Computed values

* rhombohedral BiInSe2 in R3m, no. 160: r2SCAN+rVV10 heat capacity per unit mass at constant volume and 298 K 0.204 J/(g K)
* cubic BaSrMgTeO6 in F-43m, no. 216: r2SCAN (remark: signs depend on the cell's orientation) nonlinear optical coefficient d14 -0.40 pm/V